We ran AM05 on PtCoGeSi (space group P21/m) and found that its density of electronic states g(E) within roughly 0.2 eV on either side of the Fermi level is 0.215 states/eV per atom.

When a sheet of CoC2N2S2 is calculated with HSE03, the electron affinity χ is 4.2 eV.

When Ba2RuNbO6 (space group P4/mmm) (+1% biaxial strain in the (001) plane) is calculated with GGA-PBE, the density of electronic states g(E) within roughly 0.2 eV on either side of the Fermi level is 0.263 states/eV per atom, the spin polarization ratio near the Fermi energy is -44.39 %, the maximum local spin moment is 0.993 μB, the elastic strain energy is 2.633 meV/atom and the mean in-plane stress σ_∥ (positive = tensile) is 3.291 GPa.

When Se6 Ta1 Te2 W3 (space group Pmm2, orthorhombic) is calculated with PBE+D3(BJ), the D_calc is 9.466 g cm⁻³, the mean nearest-neighbour distance is 2.577 Å, the unit cell dimension a is 3.372 Å, the length of lattice vector b is 13.00 Å, the c-axis length is 5.848 Å and the mean Ta-site bond distance (CN = 6) is 2.636 Å.

When a sheet of S3 Se1 Zr2 is calculated with HSE06, the electron affinity χ is 5.5 eV.

When Co1 O6 Ru1 Sc2 (space group C2/m, monoclinic) is calculated with GGA-PBE, the D_calc is 5.201 g cm⁻³, the mean nearest-neighbour distance is 1.940 Å, the unit cell dimension a is 9.606 Å, the length of lattice vector b is 5.385 Å, the c-axis length is 4.913 Å and the lattice angle β of the conventional cell is 119.6 degrees.

We ran HSE06 on KLaTi2O6 (space group P4/mmm) (+2.4% biaxial strain in the (001) plane, other dimensions held) and found that its theoretical VBM–CBM gap is 3.1 eV.

We ran GGA-PBEsol on Al1 Co1 Ni1 (space group F-43m, cubic) (-0.75% biaxial strain in the (001) plane) and found that its density of electronic states g(E) within roughly 0.2 eV on either side of the Fermi level is 1.565 states/eV per atom, its average electron speed at the Fermi level is 1.637 10⁵ m/s, its spin polarization ratio near the Fermi energy is -65.78 % and its maximum local spin moment is 0.699 μB.